Computed values

HSEsol gives Ca₃₆N₁₁Te₁₈F [C2, No. 5] an enthalpy of formation of -1.51 eV per atom.
HSE06 predicts that CuGaSnSeS₃ [P1, No. 1] has an enthalpy of formation of -0.56 eV per atom.
r²SCAN predicts that Sc2O2Te [P21/m] has an enthalpy of formation of -3.06 eV per atom.
HSE06 gives Lu₃GeV₇WO₂₄ [P1, No. 1] an enthalpy of formation of -2.68 eV per atom.
r2SCAN+rVV10 predicts that Mg3CdS4 [Pm-3m] has an enthalpy of formation of -1.44 eV per atom.
r²SCAN predicts that NaSr₇Zn₈O₁₆ [Cm, No. 8] has an enthalpy of formation of -2.19 eV per atom.
r²SCAN gives pseudowollastonite-type BaGeO₃ an enthalpy of formation of -2.50 eV per atom.
r²SCAN predicts that CsSc₁₈As₁₂Te₉ [P6̄2m, No. 189] has an enthalpy of formation of -1.50 eV per atom.
r2SCAN+rVV10 gives K₂Se₃S₂₂ [C2, No. 5] an enthalpy of formation of -0.14 eV per atom.
r²SCAN predicts that Pt₈CuAg₁₃Au₂ [Cm, No. 8] has an enthalpy of formation of 0.00 eV per atom.
r²SCAN predicts that Hf₂Bi [C2/m, No. 12] has an enthalpy of formation of -0.21 eV per atom.
r²SCAN predicts that Zr₅Al₃C [P6₃/mcm, No. 193] has an enthalpy of formation of -0.57 eV per atom.
GGA-PBEsol gives BiInO3 [R3c] an enthalpy of formation of -1.43 eV per atom.
r²SCAN gives HgZnO₂ [R3̄m, No. 166] an enthalpy of formation of -0.96 eV per atom.
r²SCAN predicts that h-MgO [P6₃/mmc, No. 194] has an enthalpy of formation of -2.91 eV per atom. Measurements on MgO (rock salt, Fm-3m) find a formation enthalpy of -146 kcal/mol.
r2SCAN+rVV10 predicts that Rb₅Ga₁₂Ge₁₄As₈ [F4̄3m, No. 216] has an enthalpy of formation of -0.23 eV per atom.
HSE06 predicts that Ga₃AlN₄ [Cmcm, No. 63] has an enthalpy of formation of -0.75 eV per atom.
r²SCAN predicts that lizardite (Mg₃Si₂O₅(OH)₄) [P31m, No. 157] has an enthalpy of formation of -2.43 eV per atom. When Mg3Si2O5(OH)4 (chrysotile) is measured, the formation enthalpy is -2.5137 eV/atom (298 K).
r2SCAN+rVV10 gives Sr₂Bi₂O₄Se [I4/mmm, No. 139] an enthalpy of formation of -1.97 eV per atom.
r²SCAN predicts that δ-Pd2Al3 [P-3m1] has an enthalpy of formation of -0.81 eV per atom.
LDA gives ZrRhIr₂Au₂ [C2/m, No. 12] an enthalpy of formation of -0.45 eV per atom.
r²SCAN gives Sc₅SeS₄ [R3̄m, No. 166] an enthalpy of formation of -2.05 eV per atom.
r²SCAN predicts that CaMg₄ZnN₄ [P6₃/mmc, No. 194] has an enthalpy of formation of -0.81 eV per atom.
HSE06 gives ilmenite-type NaNbO3 [R-3] an enthalpy of formation of -2.60 eV per atom. When NaNbO3 (Pbcm) is measured, the formation enthalpy is -1315.9 kJ/mol (298 K).
r2SCAN+rVV10 gives Hf₂CI₂ [C2/m, No. 12] (treated as non-magnetic) an enthalpy of formation of -0.96 eV per atom.
HSE06 predicts that CsTh₂P₃ [P3̄m1, No. 164] has an enthalpy of formation of -1.30 eV per atom.
r²SCAN predicts that Ni₃SbAs [P6̄m2, No. 187] has an enthalpy of formation of -0.17 eV per atom.
r²SCAN predicts that Sc₃Co₂Si₃ [Cmcm, No. 63] has an enthalpy of formation of -0.80 eV per atom.
r²SCAN gives Mo₄Ni₆Ge₂C [Pm, No. 6] (treated as non-magnetic) an enthalpy of formation of -0.04 eV per atom.
r2SCANh predicts that SmTiO₂N [Pc, No. 7] has an enthalpy of formation of -3.01 eV per atom.
r²SCAN predicts that La2AcNi6B6C3 [Fmmm] has an enthalpy of formation of -0.43 eV per atom.
revTPSS gives Zr3O [P6222] an enthalpy of formation of -1.44 eV per atom.